Within r²SCAN, La6CoIr (R-3) is found to have a spin-orbit-corrected cohesive energy E_coh of 4.49 eV per atom. Within r²SCAN, HfTiON2 (I4mm) is found to have a spin-orbit-corrected cohesive energy E_coh of 6.89 eV per atom. O8 Rb1 Sc1 W2 (P3̄m1) was studied in r²SCAN, where its spin-orbit-corrected cohesive energy E_coh equals 6.24 eV per atom. Within r²SCAN, O6 Ti1 W1 Zn1 (P3̄1c) is found to have a spin-orbit-corrected cohesive energy E_coh of 5.86 eV per atom. Within r²SCAN, Fe1 Hf1 Na1 S3 (P1̄) is found to have a spin-orbit-corrected cohesive energy E_coh of 4.78 eV per atom. Within r²SCAN, Ir3 Na3 S8 Ti1 (R3̄m) is found to have a spin-orbit-corrected cohesive energy E_coh of 4.31 eV per atom. Ca1 Hf1 O6 Y2 (R3) was studied in r²SCAN, where its spin-orbit-corrected cohesive energy E_coh equals 7.04 eV per atom. double perovskite Ca₂LuTaO₆ was studied in r²SCAN, where its spin-orbit-corrected cohesive energy E_coh equals 6.77 eV per atom. C₁₂H₉N₅PtS₂ (P1̄) was studied in r²SCAN+rVV10, where its spin-orbit-corrected cohesive energy E_coh equals 5.10 eV per atom. Pt1 S2 (P2₁/c) was studied in r²SCAN+rVV10, where its spin-orbit-corrected cohesive energy E_coh equals 4.25 eV per atom. In experiments on Pt1 S2 (P-3m1), the cohesive energy is 4.25 eV per atom (heats of formation). K4 Mg1 O12 W3 (P1̄) was studied in r²SCAN, where its spin-orbit-corrected cohesive energy E_coh equals 5.55 eV per atom. Within r²SCAN, Zr2WO4(PO4)2 (Pbcn) is found to have a spin-orbit-corrected cohesive energy E_coh of 6.41 eV per atom. Hf1 Mg1 Na2 S4 (P2/m) was studied in r²SCAN, where its spin-orbit-corrected cohesive energy E_coh equals 4.40 eV per atom. C₂₆H₁₈N₆PtS₄ (P1̄) was studied in r²SCAN+rVV10, where its spin-orbit-corrected cohesive energy E_coh equals 5.17 eV per atom. P1 Pt1 S1 (Pbcn) was studied in r²SCAN+rVV10, where its spin-orbit-corrected cohesive energy E_coh equals 4.65 eV per atom. MgWO4 (C2/c) was studied in r²SCAN+rVV10, where its spin-orbit-corrected cohesive energy E_coh equals 6.15 eV per atom.